DFT results

GGA-PBEsol run on chromium (001) surface [Pm-3n, no. 223], 8.4 Å film finished: workfunction = 4.95 eV [lab value: Cr (α, bcc, Im-3m): work function 4.5 eV]
GGA-PBEsol run on intermetallic Ca6Mg5Al [Immm, no. 71] (remark: without LO-TO splitting) finished: highest Γ-point phonon frequency = 215 cm-1
r2SCAN meta-GGA run on Hf2Ta2CN3 [P-3m1, no. 164], Nb-on-Ta substitution, 1 in 8 finished: substitutional energy = -0.06 eV
r2SCAN meta-GGA run on HfZrAs2S2 [C2, no. 5], neutral H in an interstitial position, 30-atom cell finished: electronic density of states near the Fermi level (within about 0.4 eV) = 0.126 states/eV per atom
BEEF-vdW run on intermetallic GdPdIn (10-10) surface [P-62m, no. 189], 6.6 Å film finished: workfunction = 3.23 eV
r2SCAN meta-GGA run on intermetallic TaTi7Ru6Cu2 [Cm, no. 8], close pair finished: electronic density of states near the Fermi level (within about 0.4 eV) = 0.516 states/eV per atom, defect–defect interaction energy (negative if attractive) = 0.051 eV
r2SCAN meta-GGA run on CaAg2TeSe4 (110) surface [Imma, no. 74], 11.3 Å film finished: electron affinity (EA) = 4.85 eV
rev-vdW-DF2 run on Hf2Ti2Te3S3Se2 [P1, no. 1] finished: average distance between Te and its 3 nearest neighbours = 2.839 angstrom
HISS+SOC run on intermetallic WMoIrAg, (001)-oriented slab, about 10 Å thick (on the ordered crystal's own axes) finished: electronic density of states near the Fermi level (within about 0.2 eV) = 0.699 states/eV per atom
BLYP run on CoPdAu2Sn4 [C2/m] finished: electronic density of states near the Fermi level (within about 0.2 eV) = 0.528 states/eV per atom
PET-OMAD-S (machine-learned potential) run on intermetallic Pd2AgSn8 (100) surface [C2/m, no. 12], 8.2 Å film finished: γ_surf = 0.62 J/m²
HSE06 hybrid DFT run on intermetallic GdCuGa3 (100) surface [I4mm, no. 107], 6.1 Å film finished: total magnetic moment per atom = 1.45 Bohr magnetons per atom
Hartree-Fock run on PbBi2TeSe3 [P2/m, no. 10] (remark: doubtful: it includes the strain energy of another functional's geometry) finished: ΔE_mix vs. R-3m PbBi2Te4 and R-3m PbBi2Se4 = -14.37 meV/atom
HSE06 hybrid DFT run on magnesium manganese iodide Mg2MnI6 [P-31m, no. 162] (remark: doubtful: it includes the strain energy of another functional's geometry) finished: E_f = -1.18 eV/atom
WC run on intermetallic CuIn5 (100) surface [I4/mcm, no. 140], 7.0 Å film finished: electronic density of states near the Fermi level (within about 0.2 eV) = 0.552 states/eV per atom
TASK run on Co3GaAl2 [P4/mmm] finished: electronic density of states near the Fermi level (within about 0.4 eV) = 0.476 states/eV per atom
HISS run on BaCoGa6 [P4/mmm], Zn substituting for Ga (next to 5 Ga), 4.17% Zn finished: electronic density of states near the Fermi level (within about 0.4 eV) = 0.317 states/eV per atom
r2SCAN meta-GGA run on PdAu [Pmma], (100) surface, 11.7 Å film finished: γ_surf = 1.18 J/m²
r2SCAN meta-GGA run on platinum copper antimonide Pt6CuSb [P4/mmm, no. 123], Rh-on-Pt substitution (next to 4 Cu and 8 Pt), 1 in 24 finished: a-axis length = 3.934 angstrom, lattice constant c = 7.991 angstrom, average nearest-neighbor distance at the 12-coordinate dopant site = 2.732 angstrom, volume change per atom = -0.233 %
HSE06 hybrid DFT run on intermetallic MgScRhPt [F-43m, no. 216], neutral Sc antisite on the Rh site, 32-atom cell finished: electronic density of states near the Fermi level (within about 0.4 eV) = 0.289 states/eV per atom
r2SCAN meta-GGA run on AgGeTaO5 [C2/c, no. 15], Na-on-Ag substitution, 1 in 4 finished: substitutional energy = -3.48 eV
GGA-PBEsol run on YFeIrSi2 [I-4m2], Mn substituting for Fe, 1 in 5 finished: electronic density of states near the Fermi level (within about 0.4 eV) = 0.551 states/eV per atom, spin polarisation near the Fermi level = -7.29 %, total magnetic moment per cell = 1.962 Bohr magnetons, maximum local spin moment = 2.253 Bohr magnetons
r2SCAN meta-GGA run on intermetallic RhCoZnGa [F-43m, no. 216], Hg-on-Ga substitution, 1 in 8 (remark: doubtful) finished: substitutional energy = 2.42 eV
HSE06 hybrid DFT run on Sn2Ge6Se3Te5 [Pm, no. 6] (remark: doubtful: it includes the strain energy of another functional's geometry) finished: E_f = -0.14 eV/atom
mBEEF run on Mg2Cd2Hg4Te3Se5 [I4mm] (remark: doubtful: it includes the strain energy of another functional's geometry) finished: ΔE_mix vs. P4mm MgCdHg2Te4 and P4mm MgCdHg2Se4 = 49.14 meV/atom
BEEF-vdW run on InGaPSb [P3m1, no. 156], Ge-on-Ga substitution, 25% Ge finished: theoretical electronic gap between occupied and empty levels = 0.000 eV
HSE06 hybrid DFT run on BaVO3Cl [Pnma, no. 62], S-on-O substitution (2-fold site), 1 in 24 finished: theoretical largest gap near E_F = 2.941 eV, theoretical electronic gap between occupied and empty levels = 2.941 eV
PET-OMat-S+D3(BJ) (machine-learned potential) run on cesium telluride CsTe [Pbam, no. 55], Se-on-Te substitution, 1 in 16 finished: substitutional energy = -0.13 eV
WC run on intermetallic Au8MgIn15 [F-43m, no. 216] (remark: doubtful) finished: electronic density of states near the Fermi level (within about 0.4 eV) = 0.321 states/eV per atom
r2SCAN meta-GGA run on magnesium vanadium oxide MgVO2 [C2/m, no. 12], Sr-on-Mg substitution, 1 in 8 finished: total magnetic moment per cell = 0.000 Bohr magnetons, maximum local spin moment = 2.328 Bohr magnetons
r2SCAN meta-GGA run on full-Heusler VRu2Ga (110) surface, 6.3 Å film finished: nearest-neighbor distance averaged over all atoms = 2.506 angstrom, extent of the slab's atomic coordinates along the surface normal = 4.781 angstrom, minimum interatomic distance = 2.477 angstrom
HSE06 hybrid DFT run on cesium sodium mercury sulfide CsNaHgS2 [C2/m, no. 12], neutral Na interstitial, 30-atom cell finished: theoretical largest gap near E_F = 3.183 eV, theoretical electronic gap between occupied and empty levels = 0.000 eV